First-principles data

We ran rVV10 on Rn [P63/mmc] and found that its hole conductivity effective mass (directional harmonic mean) is 0.916 m0, its modulus of rigidity (Hill average) is 3.28 GPa, its Young's modulus (Voigt–Reuss–Hill average) is 8.48 GPa, its C11 is 11.53 GPa and its C12 is 5.30 GPa.
We ran TM on MoMnRuZn [F-43m] and found that its net magnetic moment μ is 0.23 μB per atom.
When Ru2PtNiAl4 [P4mm] is calculated with hybrid DFT (HSE06), the incompressibility is 202 GPa.
When Hf2TiPd2Ni2Bi4 [Pm] (at 8 GPa) is calculated with DFT (r2SCAN), the calculated band-gap energy is 0.00 eV.
When Mo3Pt4Co [Cmm2] is calculated with DFT (PBEsol), the incompressibility is 283 GPa.
When GeSn3TeSe3 [Imma] (Imma chemical order, 42% hetero-pairs) is calculated with SG4 (remark: doubtful: it includes the strain energy of another functional's geometry), the E_f is -0.33 eV per atom.
We ran WC on Mo2Cu3Ni3 [P-6m2] and found that its density of states within about 0.2 eV of the Fermi energy is 1.306 states/eV per atom.
We ran MS-PBEl on Ag9Cu [C2/m] and found that its density of states within about 0.2 eV of the Fermi energy is 0.250 states/eV per atom.
When Zr2CuAs2 [P63/mmc] is calculated with PET-OMat-S (machine-learned potential), the mean atomic volume is 18.2 A^3/atom.
When Sc3As2Se [P-3m1] is calculated with SCAN, the spectral reflectance at 589 nm is 32.64 %, the RI at 589 nm is 3.073, the extinction coefficient κ (λ = 589 nm) is 1.288, the RI at 193 nm is 1.850 and the extinction coefficient κ (λ = 193 nm) is 1.783.
We ran DFT (LDA) on AlB2 [P6/mmm] and found that its mean atomic volume is 8.3 A^3/atom.
We ran HLE17 on Ni2PtAl3 [P3m1] and found that its density of states within about 0.2 eV of the Fermi energy is 0.433 states/eV per atom.
We ran PET-MAD-S 1.6 (machine-learned potential) on MgTi4N5 [Immm] and found that its E_f is -1.85 eV per atom.
We ran DFT (PBEsol) on Mn4NiC2As [P-6m2] ((11-20)-plane biaxial strain: -0.8%) and found that its mean atomic volume is 10.3 A^3/atom.
We ran HSEsol on Sc3Ni2Hg [P4/mmm] and found that its calculated band-gap energy is 0.00 eV.
When Mg5SSeTe3 [R3m] is calculated with DFT (r2SCAN), the mean atomic volume is 29.7 A^3/atom.